DFT results

We ran r2SCAN meta-GGA on Te solute in Rh at 700 K and found that its free energy of solute segregation to grain boundaries is -0.919 eV, its solute segregation energy at the strongest trapping site is -1.118 eV and its solute misfit volume is 6.102 Å3.
We ran r2SCAN meta-GGA on Sc solute in Pd at 900 K and found that its free energy of solute segregation to grain boundaries is 0.003 eV, its solute segregation energy at the strongest trapping site is -0.179 eV and its solute misfit volume is 2.874 Å3.
When Ir solute in Au at 700 K is calculated with r2SCAN meta-GGA, the free energy of solute segregation to grain boundaries is -0.071 eV, the solute segregation energy at the strongest trapping site is 0.026 eV and the solute misfit volume is -3.824 Å3.
When Ir in hcp Co at 750 K is calculated with r2SCAN meta-GGA, the free energy of solute segregation to grain boundaries is -0.136 eV, the solute segregation energy at the strongest trapping site is -0.235 eV and the solute misfit volume is 5.014 Å3.
We ran r2SCAN meta-GGA on Os in Cu at 550 K and found that its free energy of solute segregation to grain boundaries is -0.165 eV, its solute segregation energy at the strongest trapping site is -0.255 eV and its solute misfit volume is 3.760 Å3.
When Pd solute in Al at 650 K is calculated with r2SCAN meta-GGA, the free energy of solute segregation to grain boundaries is -0.352 eV, the solute segregation energy at the strongest trapping site is -0.528 eV and the solute misfit volume is -3.659 Å3.
We ran r2SCAN meta-GGA on P solute in Ru at 600 K and found that its free energy of solute segregation to grain boundaries is -1.267 eV, its solute segregation energy at the strongest trapping site is -1.818 eV and its solute misfit volume is -1.384 Å3.
When Os solute in Al at 650 K is calculated with r2SCAN meta-GGA, the free energy of solute segregation to grain boundaries is -0.475 eV, the solute segregation energy at the strongest trapping site is -0.595 eV and the solute misfit volume is -7.948 Å3.
We ran r2SCAN meta-GGA on P in Mo at 600 K and found that its free energy of solute segregation to grain boundaries is -1.762 eV, its solute segregation energy at the strongest trapping site is -2.659 eV and its solute misfit volume is -4.477 Å3.
We ran r2SCAN meta-GGA on Pd in hcp Co at 800 K and found that its free energy of solute segregation to grain boundaries is -0.184 eV, its solute segregation energy at the strongest trapping site is -0.301 eV and its solute misfit volume is 5.180 Å3.
We ran r2SCAN meta-GGA on Pd solute in Ti at 600 K and found that its free energy of solute segregation to grain boundaries is -0.324 eV, its solute segregation energy at the strongest trapping site is -0.396 eV and its solute misfit volume is -4.194 Å3.
We ran r2SCAN meta-GGA on Mn solute in Cu at 900 K and found that its free energy of solute segregation to grain boundaries is -0.244 eV, its solute segregation energy at the strongest trapping site is -0.346 eV and its solute misfit volume is 3.477 Å3.
When Cu solute in Pd at 750 K is calculated with r2SCAN meta-GGA, the free energy of solute segregation to grain boundaries is -0.080 eV, the solute segregation energy at the strongest trapping site is -0.160 eV and the solute misfit volume is -3.011 Å3.
When Ta-doped hcp-Co at 800 K is calculated with r2SCAN meta-GGA, the free energy of solute segregation to grain boundaries is -0.274 eV, the solute segregation energy at the strongest trapping site is -0.397 eV and the solute misfit volume is 6.923 Å3.
We ran r2SCAN meta-GGA on Hg solute in Pd at 450 K and found that its free energy of solute segregation to grain boundaries is -0.206 eV, its solute segregation energy at the strongest trapping site is -0.389 eV and its solute misfit volume is 4.778 Å3.
When N in Ti at 800 K is calculated with r2SCAN meta-GGA, the free energy of solute segregation to grain boundaries is -0.088 eV, the solute segregation energy at the strongest trapping site is -0.057 eV and the solute misfit volume is 4.468 Å3.
We ran r2SCAN meta-GGA on Al in Ir at 550 K and found that its free energy of solute segregation to grain boundaries is -0.250 eV, its solute segregation energy at the strongest trapping site is -0.530 eV and its solute misfit volume is -0.657 Å3.
When Mo solute in Ni at 400 K is calculated with r2SCAN meta-GGA, the free energy of solute segregation to grain boundaries is -0.249 eV, the solute segregation energy at the strongest trapping site is -0.337 eV and the solute misfit volume is 5.105 Å3.
When O solute in Ni at 700 K is calculated with r2SCAN meta-GGA, the free energy of solute segregation to grain boundaries is -1.430 eV, the solute segregation energy at the strongest trapping site is -1.776 eV and the solute misfit volume is 12.342 Å3.
We ran r2SCAN meta-GGA on B solute in Cu at 500 K and found that its free energy of solute segregation to grain boundaries is -1.482 eV, its solute segregation energy at the strongest trapping site is -1.694 eV and its solute misfit volume is 10.308 Å3.
When Ir solute in Mo at 550 K is calculated with r2SCAN meta-GGA, the free energy of solute segregation to grain boundaries is -1.272 eV, the solute segregation energy at the strongest trapping site is -1.775 eV and the solute misfit volume is -1.421 Å3.
When Ti solute in Cu at 900 K is calculated with r2SCAN meta-GGA, the free energy of solute segregation to grain boundaries is -0.402 eV, the solute segregation energy at the strongest trapping site is -0.527 eV and the solute misfit volume is 5.157 Å3.
When Zr in Ru at 850 K is calculated with r2SCAN meta-GGA, the free energy of solute segregation to grain boundaries is -0.585 eV, the solute segregation energy at the strongest trapping site is -0.970 eV and the solute misfit volume is 6.850 Å3.
When Y in Pd at 750 K is calculated with r2SCAN meta-GGA, the free energy of solute segregation to grain boundaries is -0.447 eV, the solute segregation energy at the strongest trapping site is -0.757 eV and the solute misfit volume is 8.849 Å3.
We ran r2SCAN meta-GGA on Y solute in Co at 450 K and found that its free energy of solute segregation to grain boundaries is -2.445 eV, its solute segregation energy at the strongest trapping site is -2.941 eV and its solute misfit volume is 13.940 Å3.
When Cu in Al at 600 K is calculated with r2SCAN meta-GGA, the free energy of solute segregation to grain boundaries is -0.311 eV, the solute segregation energy at the strongest trapping site is -0.585 eV and the solute misfit volume is -5.440 Å3.
We ran r2SCAN meta-GGA on W solute in Cu at 400 K and found that its free energy of solute segregation to grain boundaries is -0.379 eV, its solute segregation energy at the strongest trapping site is -0.516 eV and its solute misfit volume is 5.811 Å3.
When Zn solute in Ru at 750 K is calculated with r2SCAN meta-GGA, the free energy of solute segregation to grain boundaries is -0.527 eV, the solute segregation energy at the strongest trapping site is -0.694 eV and the solute misfit volume is 0.330 Å3.
When Ru in Au at 750 K is calculated with r2SCAN meta-GGA, the free energy of solute segregation to grain boundaries is -0.132 eV, the solute segregation energy at the strongest trapping site is 0.009 eV and the solute misfit volume is -2.459 Å3.
When K solute in Ag at 550 K is calculated with r2SCAN meta-GGA, the free energy of solute segregation to grain boundaries is -0.802 eV, the solute segregation energy at the strongest trapping site is -0.980 eV and the solute misfit volume is 15.144 Å3.
We ran r2SCAN meta-GGA on Pd solute in Ag at 450 K and found that its free energy of solute segregation to grain boundaries is -0.013 eV, its solute segregation energy at the strongest trapping site is -0.025 eV and its solute misfit volume is -3.044 Å3.
We ran r2SCAN meta-GGA on Sr solute in Pd at 400 K and found that its free energy of solute segregation to grain boundaries is -1.192 eV, its solute segregation energy at the strongest trapping site is -1.443 eV and its solute misfit volume is 12.852 Å3.